Simulation summary

r2SCAN meta-GGA gives the neutral point defect V_Cd (next to 1 Se and 3 Te) in Cd2SeTe (P3m1) (36-atom host supercell) an average outward movement of the atoms coordinating the defect site of -0.283 Å and a maximum host-atom displacement Δr_max of 0.314 Å.
r2SCAN meta-GGA predicts that the neutral point defect V_O in Ba2ZrMoO6 (I4/mmm) (30-atom host supercell) has an average outward movement of the atoms coordinating the defect site of 0.046 Å and a maximum host-atom displacement Δr_max of 0.114 Å.
r2SCAN meta-GGA gives the neutral point defect V_N (next to 1 Ga, 4 Sc and 1 Y) in Y2Sc5GaN8 (C222) (32-atom host supercell) an average outward movement of the atoms coordinating the defect site of 0.092 Å and a maximum host-atom displacement Δr_max of 0.246 Å.
DFT (PBEsol) gives a neutral S vacancy (next to 4 Pb and 2 Sn) in Pb3CdSn2S6 (P-1) (36-atom cell) an average outward movement of the atoms coordinating the defect site of -0.117 Å and a maximum host-atom displacement Δr_max of 0.289 Å.